Computed values

r²SCANh gives LiPbCu$_{15}$Zn$_{7}$Sn$_{8}$S$_{32}$ (space group #1) a theoretical density of 4.60 g/cm³ and a signed distance to the hull of all other phases (positive above) of 25 meV/atom.

RPBE gives Co$_{4}$GaGe$_{3}$(11$\bar{2}$0) surface (space group #146) an E$_{ads}$(H) from RPBE of -0.28 eV, an E$_{ads}$(S) from RPBE of -1.20 eV and a difference in energy of adsorption (H minus S) at the GGA-RPBE level of 0.92 eV.